Ba₃Al₂O₅Cl₂ (space group I4/mmm) / DFT-r2SCAN / total magnetic moment per atom 0.00 μB/atom
K2MgSn (space group Cmcm) / HSE06 under pressure (with r2SCAN's cells and pressures) / dE_g/d(ln V) (HSE06) -2.37 eV / dE_g/d ln V of the lowest direct gap (HSE06) -1.85 eV
ScPdPtGa (space group F4̄3m) / DFT-PBE / shear modulus 23.5 GPa / Young's modulus 67 GPa
BaSeO4 (space group Cmcm) / DFT-HSE06 / calculated direct band gap 6.23 eV
KLa₂V₃O₉ (space group P3̄m1) / a learned potential, which relaxed it where DFT didn't / volume of the structure optimised with an ML potential alone 11.34 Å^3/atom / ΔE_f (MLIP-only relaxation) -3.010 eV atom⁻¹ / ML-predicted energy above hull at the ML-relaxed geometry 20 meV/atom
GaSbCl6 (space group Cc) / r2SCAN+rVV10 / ρ 2.54 g/cc / energy above the convex hull of competing phases 58 meV/atom / cohesive energy of the solid 2.89 eV atom⁻¹
In4Ga2Bi3 (space group R-3m) / DFT-r2SCAN / formation energy per atom 0.05 eV atom⁻¹
LiFeTeBr (space group P4/nmm), kelvin: 600 / PBEsol+DMFT at 600 K, paramagnetic / DMFT band gap in the paramagnetic phase 0.7 eV / DMFT long-time local moment along one axis in the paramagnetic state, maximum over sites 3.7 Bohr magnetons / max. local √⟨m_z²⟩ (DMFT) 3.73 Bohr magnetons